Computed values

α-quartz GeO2, Y-for-Ge substitution next to a P-for-Ge substitution, q = +1, S = 1/2, approximately C1 symmetry by DD-PBE0 on HSE06 geometries (remark: a lower, rearranged state exists) → integrated spin density summed over all Ge sites -0.01 electrons, integrated spin density summed over all O sites 1.01 electrons, integrated spin density summed over all P sites 0.00 electrons, integrated spin density summed over all Y sites -0.01 electrons
zinc blende Si0.5Ge0.5, H interstitial defect next to a Sn-for-Ge substitution, ordered alloy, q = 0, S = 1/2, approximately C_3v symmetry by DFT-HSE06 (remark: this charge is never the stable one; sensitive to the k-mesh) → integrated spin density summed over all Ge sites 0.29 electrons, integrated spin density summed over all H sites 0.06 electrons, integrated spin density summed over all Si sites 0.38 electrons, integrated spin density summed over all Sn sites 0.26 electrons
diamond-cubic Ge in Fd-3m, Pt on Ge's site, at the measured lattice, charge +1, spin 1/2, about C3v symmetry by r2SCAN on HSE06 geometries (remark: sensitive to the k-mesh) → integrated spin density summed over all Ge sites 0.77 electrons, integrated spin density summed over all Pt sites 0.23 electrons